compound  space group  system  functional  result
VNi3  Pmmn  (001) surface, 8.7 Å film  LDA  near-Fermi-level density of states (DOS, window half-width ≈ 0.2 eV) 0.980 states/eV per atom
Cu₂Al₃  P3̄m1  -  r2SCAN+SOC  near-Fermi-level density of states (DOS, window half-width ≈ 0.4 eV) 0.226 states/eV per atom